Compound	Symmetry	System	Method	Remark	top zone-centre optical mode [cm-1]
Ga2AlBP4	Amm2	-4.5% strain applied along the [010] axis	r2SCAN+D4	without LO-TO splitting	660
HgCd3STe3	R3m	-	PET-OMAD-S+D3(BJ) (machine-learned potential)	without LO-TO splitting	273
NbSbP2O10	P4mm	-1.6% biaxial strain in the (001) plane	r2SCAN meta-GGA	without LO-TO splitting	1221
CsRbTeSe	P3m1	-	GGA-PBEsol	without LO-TO splitting	211